First-principles data

cotunnite-type MnF2 (Pnma), (010) surface, 10.5 Å film | LDA (remark: not the ground state; doubtful: it includes the strain energy of another functional's geometry) | surface energy 0.7 J/m2
CoCu2Al3 (P3m1), (11-20) surface, 4.1 Å film | PET-OMat-S (machine-learned potential) | surface energy 1.5 J/m2
HfCu2 (P6/mmm), (10-11) surface, 11.2 Å film | r2SCAN+SOC (remark: doubtful: it includes the strain energy of another functional's geometry) | surface energy 1.8 J/m2
Rb2TiF5 (Immm), (010) surface, 9.5 Å film | r2SCAN | surface energy 0.5 J/m2
HfTa4C5 (I4/mmm), (110) surface, 8.9 Å film | PBEsol | surface energy 1.8 J/m2
yttrium manganese boride YMn2B2 (#139), (100) surface, 5.1 Å thick | PBEsol | surface energy 2.9 J/m2
YNbSn intermetallic (#129), (100) surface, 8.3 Å thick | r2SCAN | surface energy 1.5 J/m2
Y3Zn2Al3 (Cmcm), (010) surface, 10.5 Å film | HSE06 (remark: doubtful: it includes the strain energy of another functional's geometry) | surface energy 1.0 J/m2
Sc3Zr intermetallic (#123), (110) surface, 6.8 Å thick | vdW-DF2 (remark: doubtful: it includes the strain energy of another functional's geometry) | surface energy 1.1 J/m2
IrPd2Sn4 intermetallic (#166), (10-11) surface, 10.8 Å thick | PET-OMat-S (machine-learned potential) | surface energy 0.7 J/m2
hafnium niobium indium carbide HfNbInC (#164), (11-20) surface, 4.8 Å thick | PBEsol | surface energy 2.4 J/m2
ordered ZnSe0.4Te0.6 (#44), (100) surface, 8.3 Å thick | SevenNet-l3i5 (machine-learned potential) | surface energy 0.2 J/m2
Hf2TiN2 (C2/m), (001) surface, 22.5 Å film | r2SCAN | surface energy 2.5 J/m2
Y4Au5In intermetallic (#123), (110) surface, 7.5 Å thick | r2SCAN | surface energy 1.0 J/m2
Pt3CuAl2 intermetallic (#123), (110) surface, 6.0 Å thick | MACE-MPA-0 (machine-learned potential) | surface energy 1.3 J/m2
strontium tantalum nitride Sr2TaN3 (#15), (001) surface, 18.7 Å thick | r2SCAN+SOC (remark: doubtful: it includes the strain energy of another functional's geometry) | surface energy 1.0 J/m2
TaWMoSi6 (I4mm), (110) surface, 6.8 Å film | r2SCAN | surface energy 2.3 J/m2
Ta2WMo6 intermetallic (#12), (001) surface, 9.8 Å thick | EAM (force field) | surface energy 2.9 J/m2
silver copper indium sulfide Ag2CuInS4 (#82), (100) surface, 8.4 Å thick | HSEsol (remark: doubtful: it includes the strain energy of another functional's geometry) | surface energy 0.2 J/m2
VCuAl intermetallic (#129), (001) surface, 8.4 Å thick | HSE06 (remark: doubtful: it includes the strain energy of another functional's geometry) | surface energy 1.6 J/m2
Au6CuAl2 (Fmmm), (010) surface, 11.2 Å film | r2SCAN+D3(BJ)-ATM | surface energy 1.0 J/m2
Rb4Hg2O (C2/m), (110) surface, 12.3 Å film | vdW-DF3-opt1 (remark: doubtful: it includes the strain energy of another functional's geometry) | surface energy 0.2 J/m2
cesium gold fluoride CsAuF6 (#166), (11-20) surface, 12.1 Å thick | PBEsol | surface energy 0.1 J/m2
Sr5CaO6 (C2/m), (010) surface, 5.4 Å film | vdW-DF3-opt2 (remark: doubtful: it includes the strain energy of another functional's geometry) | surface energy 1.5 J/m2
Sc4Ru3Ga intermetallic (#166), (10-10) surface, 5.2 Å thick | HSEsol (remark: doubtful: it includes the strain energy of another functional's geometry) | surface energy 2.2 J/m2
calcium cobalt nickel silicide CaCoNiSi2 (#119), (100) surface, 3.9 Å thick | r2SCAN | surface energy 1.7 J/m2
Sc4AsS3 (#139), (100) surface, 5.2 Å thick | HSE06 (remark: doubtful: it includes the strain energy of another functional's geometry) | surface energy 0.5 J/m2
TiNbAl6 intermetallic (#12), (010) surface, 9.5 Å thick | PBEsol | surface energy 2.1 J/m2
tin tantalum niobium oxide SnTaNbO6 (#8), (010) surface, 7.7 Å thick | HSE06 | surface energy 0.5 J/m2
yttrium nitride Y3N2 (#166), (11-20) surface, 3.5 Å thick | HSE06 (remark: doubtful: it includes the strain energy of another functional's geometry) | surface energy 0.9 J/m2
Rb2PdF3Br (#38), (110) surface, 9.0 Å thick | vdW-DF3-opt1 (remark: doubtful: it includes the strain energy of another functional's geometry) | surface energy 0.4 J/m2
K2HOCl (#11), (010) surface, 8.3 Å thick | PBEsol | surface energy 0.3 J/m2